DFT results

CsSrBiBr6 [P312, #149] was studied in PET-OMAD-S (machine-learned potential) (remark: without LO-TO splitting), where its maximum zone-center phonon frequency (no LO-TO splitting) equals 159 cm^-1.